Calculated properties

When Cu2TiO3 (C2/m) is calculated with HSE06, the theoretical least direct gap is 3.02 eV, the density is 4.95 g/cm³ and the energy above competing phases is 49 meV/atom.
We ran HSE06 on Na2CdO2 (Pbcn) and found that its theoretical least direct gap is 2.39 eV.